Calculated properties

According to SevenNet-0 (machine-learned potential), cubic Na$_{3}$SeO$_{4}$F in No. 215 has a B$_{0}$ of 39 GPa. At the DFT-LDA level, tetragonal Rb$_{2}$CrF$_{5}$ in No. 123 (biaxially strained by +4.5% in the (001) plane) shows a magnetic moment per atom of 0.0 μ_B/atom.